Computed values

At the DFT-r2SCAN level, AlRu$_2$Sc$_2$ in No. 71 (+1.6% biaxial strain in the (001) plane) shows a lowest Γ-point phonon frequency excluding acoustic modes (imaginary reported as negative) of 107.7 cm^-1.
At the DFT-HSE06 level, SnGa$_4$As$_2$Se in No. 121 shows a calculated VBM–CBM gap of 0.8 eV.
According to r2SCAN+rVV10, ZnCd$_6$S$_7$ in No. 160 has a m$_e$* of 0.16 m_e.
According to DFT-PBEsol, Sn$_2$Sr in No. 164 (remark: doubtful) has a ρ × λ parallel to the c axis of 147.1 10⁻¹⁶ Ω m².
According to MN12-SX, Cd5STe4 in R3m (-1.6% uniaxial strain along [1-100]) has a calculated direct band gap of 0.982 eV.
According to MS-PBEl, CuRhMo$_2$ in No. 47 has a density of states N(E) averaged over approximately E$_F$ ± 0.2 eV of 0.636 states/eV per atom and a ⟨v$_F$⟩ of 4.685 10⁵ m/s.
At the DFT-HSE06 level, SnLi$_2$GeSeS$_3$ in No. 8 shows a highest zone-center phonon frequency of the computed cell of 390.1 cm^-1.
According to DFT-r2SCAN, AuAg$_3$S$_2$ in No. 166 has an enthalpy of formation of -0.1 eV atom⁻¹.